Computed values

Hf$_{3}$TiSe$_{8}$ (space group R-3m) by r2SCAN+rVV10 → formation energy -1.46 eV atom⁻¹
Ca3Ga2N4 (space group C2/m) by DFT (r2SCAN) → effective mass m$_{n}$* for electrons 13° away from [101] 0.21 m₀, effective mass of electrons in the plane perpendicular to that direction 0.43 m₀
BiMnGaO5 (space group Pbam) by r2SCAN+U → occupation n_4s per Ga atom 0.5, mean energy of the filled gallium 4s states measured from the valence band edge -6.43 eV, occupation n_4p per Ga atom 0.7, mean energy of the filled gallium 4p states measured from the valence band edge -4.42 eV, occupation n_2p per O atom 5.0, mean energy of the filled oxygen 2p states measured from the valence band edge -3.38 eV
La$_{3}$In$_{2}$Al$_{4}$ (space group C2/m) by DFT (r2SCAN) → unscreened plasma frequency 3.35 eV, rms Fermi velocity ⟨v_F²⟩^(1/2) 4.81 ×10⁵ m/s, product of electrical resistivity ρ and carrier mean free path λ 22.3 ×10⁻¹⁶ Ω m², minimum plasma energy ħω_p 2.74 eV, largest intraband plasma frequency 3.61 eV, product of resistivity and electron mean free path along the most favourable axis 18.8 ×10⁻¹⁶ Ω m²